Calculated properties

- TiWC2 in R3m: r2SCAN+rVV10 formation energy per atom -0.6 eV/atom
- TiCu2Al3 in P4/mmm: HSE06 hybrid DFT formation energy per atom -0.3 eV/atom
- Al2Au3 in I4/mmm, No. 139: r2SCAN-L (remark: doubtful: it includes the strain energy of another functional's geometry) formation energy per atom -0.2 eV/atom
- rubidium tribromide in P-1, No. 2: GGA-PBEsol formation energy per atom -1.1 eV/atom [experiment: RbBr3 (Pnma): formation enthalpy = -100 kcal/mol (298 K)]
- Fe2NiW in P4/mmm, No. 123: GGA-PBEsol formation energy per atom 0.0 eV/atom
- Bi12O20Sn in I23, No. 197: r2SCAN meta-GGA formation energy per atom -1.3 eV/atom
- AlHfPd2Sr in I-4m2, No. 119: rVV10 formation energy per atom -0.6 eV/atom
- La3Sb2Te in P-3m1, No. 164: DFT-LDA formation energy per atom -1.4 eV/atom